When the decomposition of surface-bound MoO2I2 to surface-bound MoOI2 and oxygen adatom on Mo(111) is calculated with r2SCAN+rVV10//rev-vdW-DF2 (remark: this method puts whole depositions too far uphill; a bond is so stretched that an adsorbate may be little more than its pieces), the reaction energy for separately adsorbed reactants and products is 0.14 eV.

When the reaction Ru(CH2CHCH2)2(cod)* + O* → Ru(CH2CHCH2)(CH2CHCH)(cod)* + OH* on Ru(0001) (cod: 1,5-cyclooctadiene) is calculated with optB88-vdW//rev-vdW-DF2 (remark: this method puts whole depositions too far uphill), the reaction energy for separately adsorbed reactants and products is -1.50 eV.

When the elementary step Mo(NH)Cl2* → Mo(HCl)NCl* on β-Mo2N(001) with Mo/N termination is calculated with rev-vdW-DF2 (remark: this method puts whole depositions too far uphill), the reaction energy for separately adsorbed reactants and products is 1.81 eV.

We ran RPBE//rev-vdW-DF2 on the surface reaction CNH2_ads → NH2_ads + C_ads over Cu(111) (remark: not checked against measurements) and found that its reaction energy for separately adsorbed reactants and products is 1.78 eV.

We ran optB88-vdW//rev-vdW-DF2 on the reaction Al(EtCp)Cl2* → AlCl2* + (EtCp)* on Al-terminated RuAl(100) (remark: this method puts whole depositions too far uphill) and found that its reaction energy for separately adsorbed reactants and products is 0.44 eV.

We ran rev-vdW-DF2//r2SCAN+rVV10 on the reaction RuO4 → RuO3* + O* at a full inhibitor layer of pyrrole (bound by pyrrole → C4H4N* + ½ H2; 3.9 per nm²), less one molecule per cell, on bare TiN(100) slab (surface cell area 1.78 nm²) (remark: not checked against measurements; other bonds change too; the inhibitors move aside, over an unknown barrier) and found that its energy of the adsorbed products relative to the separated reactants is -6.49 eV.

We ran RPBE//r2SCAN+rVV10 on the etch step HBr(g) → Br (on 1 Ta) + H (on 1 C) (HBr breaking its H-Br bond) on clean (100) surface of TaC (1.29 nm² supercell) (remark: not checked against measurements) and found that its reaction energy from the separated reactants to the product is -0.85 eV.

We ran optB88-vdW//rev-vdW-DF2 on decomposition of adsorbed Al(CH3)ClI to adsorbed AlClI and adsorbed CH3 on Al/Sc-terminated Al3Sc(111) (remark: this method puts whole depositions too far uphill) and found that its reaction energy for separately adsorbed reactants and products is 0.48 eV.

When SiBr2I(ads) → SiBr2(ads) + I(ads) on TiSi(210) (Si termination, b < c < a setting) is calculated with r2SCAN+rVV10//rev-vdW-DF2 (remark: not checked against measurements), the reaction energy for separately adsorbed reactants and products is -0.11 eV.

We ran rev-vdW-DF2 on the reaction Cu(acac)2* → Cu(acac)* + acac* on Al-terminated θ-CuAl2(001) precovered with 10.9 O per nm² (1.83 nm² cell, acac: acetylacetonate) (remark: this method puts whole depositions too far uphill; the surface itself rearranges; the layer rearranges into a lower form than its reference; an adsorbed state may be short-lived; it may split as it lands; a bond is so stretched that an adsorbate may be little more than its pieces; the layer rearranges into a higher form than its reference, and a lower one may exist; the layer has a lower arrangement that the search missed) and found that its reaction energy for separately adsorbed reactants and products is -1.96 eV.

When the dissociation of adsorbed Al(CH3CH(CH2)CH3)(acac) into adsorbed Al(CH3CH(CH2)CH3) and adsorbed acac on the Al/Rh-terminated RhAl(110) surface (acac: acetylacetonate) is calculated with r2SCAN+rVV10//rev-vdW-DF2 (remark: this method puts whole depositions too far uphill), the reaction energy for separately adsorbed reactants and products is 0.98 eV.

We ran rev-vdW-DF2 on Si2* → 2 Si* on the Al-terminated (110) surface of Al3Ti (remark: not checked against measurements) and found that its reaction energy for separately adsorbed reactants and products is -0.15 eV.